Computed values

At the rev-vdW-DF2 level, a parallel bilayer of BN in Ab Ab stacking (biaxial strain of -4%, stacking sequence read from the bottom up, capital letters denote anions) (remark: not checked against measurements; sensitive to the choice of valence shells) shows an energy relative to Ab Bc stacking of 22.55 meV per unit cell and a distance from the top atomic plane of the lower layer to the bottom atomic plane of the upper layer of 3.519 Å.